DFT results

1. ordered In₀.₅Ga₀.₅S₀.₅Se₀.₅, two-dimensional crystal, two layers, turned 180°, Se over a hollow: PBEsol+D3 conduction band minimum below the vacuum level 4.6 eV
2. ordered AlSe₀.₅S₀.₅, two-dimensional crystal, two layers, turned 180°, Se over S: PBE+D3(BJ) (remark: doubtful) conduction band minimum below the vacuum level 4.2 eV